Simulation summary

formula; system; functional; remark; Eth (thermochemical, 0 K) [eV]
the gas-phase dissociative ionization e⁻ + C2F5COF → CF2CFO + CF3⁺ + 2 e⁻; parent molecule: pentafluoropropionyl fluoride; ωB97M-V//ωB97X-D3(BJ); -; 12.52
gas-phase dissociative electron attachment e⁻ + Si(OH)3(OEt) → Si(OH)3 + OEt⁻; -; PBE0-D3(BJ)//ωB97X-D3(BJ); not checked against measurements; 3.52